Task: estimate the r2SCAN result for Ca3Ir2C (C2/c).
Answer: mean ε2 over 800–2500 nm (interband only, no Drude term) 16

Task: estimate the r2SCAN result for Mg2HfPd3 (Cmmm).
Answer: electronic DOS at the Fermi energy 0.41 per eV per atom

Task: estimate the r2SCAN+rVV10 result for KBa2PaS5 (Immm).
Answer: density of states effective mass for electrons 6.8 m0, effective density of states in the conduction band at 300 K 4.4e+20 cm^-3, energy distance from the lowest conduction band to the next 0.01 eV, effective mass of a hole (m*h) 1.4 m0, DOS effective mass m*_DOS (holes) 3.7 m0 and effective valence band density of states (300 K) 1.8e+20 cm^-3

Task: estimate the r2SCAN+rVV10 result for Ni2PdSe6 (C2/m).
Answer: hyperbolic spectral bandwidth Δ(ħω) 0.00 eV and mean ε2 over 800–2500 nm (interband only, no Drude term) 39

Task: estimate the r2SCAN shifted to the HSE06 gap result for Na2Mn2OSe2 (I4/mmm).
Answer: refractive index in the long-wavelength limit 2.27, ε∞ 5.14, 589 nm refractive index 2.40, long-wavelength Δn 0.019, optical birefringence at 589 nm 0.040 and photon energy hν at the 1 per micron onset of direct absorption 3.13 eV

Task: estimate the r2SCAN+rVV10 result for Cs5I4F (I4).
Answer: computed direct gap Eg^dir 4.26 eV and computed Eg (with SOC) 3.98 eV

Task: estimate the r2SCAN+SOC result for CaYAuSe3 (Cmcm).
Answer: valence-band spin-splitting energy 0.00 meV, valence-band linear Rashba/Dresselhaus spin-splitting coefficient 0.00 eV Å, conduction-band spin splitting 0.00 meV and conduction band spin splitting parameter αc 0.00 eV Å

Q: What does r2SCAN give for Mg2IrCu (P4/mmm)?
A: The enthalpy of formation is -0.3 eV atom⁻¹.

Task: estimate the r2SCAN result for ZrW2Mn9 (R-3m).
Answer: magnetization M 0.0 μB per atom

Task: estimate the r2SCAN result for Y3Sc3NiTe2 (P-62m).
Answer: magnetization M 0.1 μB per atom

Q: What does r2SCAN+rVV10 give for BaSrTe2 (R-3m)?
A: The shear elastic modulus is 20.6 GPa, the E is 51.5 GPa, the Poisson ratio is 0.25, the volumetric mass density is 4.98 g/cm³, the hydrostatic bulk modulus is 34.4 GPa and the AU is 1.3.

Task: estimate the r2SCAN result for Ti8Nb (I4/mmm).
Answer: stiffness coefficient c11 176 GPa, stiffness coefficient c12 67.3 GPa, stiffness coefficient c13 111 GPa, stiffness coefficient c33 131 GPa, stiffness coefficient c44 64.6 GPa and stiffness coefficient c66 13.2 GPa